First-principles data

| Formula | Space group | System | Functional | Remark | Result |
|---|---|---|---|---|---|
| Cd$_{5}$S$_{3}$Te$_{2}$ | I$\bar{4}$m2, tetragonal | - | optB88-vdW | - | calculated E$_{g}$^dir 0.331 eV |
| CaCuBiTe$_{3}$ | P2$_{1}$/m, monoclinic | - | GGA-PBEsol | doubtful | mean clamped-ion dielectric constant 14.91; orientation-averaged phonon thermal conductivity at room temperature 0.754 W/(m K); direction-averaged lattice contribution to the thermal conductivity at room temperature with every element isotopically pure 0.755 W/(m K); static refractive index n(0) averaged over directions 3.861 |
| Ba$_{3}$Sn$_{2}$S$_{7}$ | I4/mmm, tetragonal | - | revTPSS | - | near-Fermi-level density of states (DOS, window half-width ≈ 0.4 eV) 0.339 states/eV per atom |
| N$_{2}$H$_{8}$AtCl | F$\bar{4}$3m, cubic | at p = 6 GPa | HSE | - | calculated band gap 5.39 eV |
| Ba$_{2}$TlTaO$_{6}$ | Fm$\bar{3}$m, cubic | -1.6% uniaxial deformation along [001] | r2SCANh | - | calculated band gap 3.82 eV |
| ZnAl$_{2}$SiN$_{4}$ | Pm, monoclinic | - | GGA-PBEsol | - | mean atomic volume 10.4 Å³/atom |
| Ta$_{5}$VN$_{6}$ | P$\bar{6}$, hexagonal | - | LDA | doubtful: it includes the strain energy of another functional's geometry | heat of formation -1.57 eV per atom |
| Ti$_{2}$TaS$_{5}$Se | P3m1, trigonal | at p = 6 GPa | HSE06+D3(BJ) | - | calculated band gap 0.00 eV |